Q: What does DFT (LDA) give for Cu3AgAl4O8 [R-3m] (remark: doubtful: it includes the strain energy of another functional's geometry)?
A: The alloy formation enthalpy from the R-3m parent compounds CuAlO2 and AgAlO2 is 10.04 meV per atom.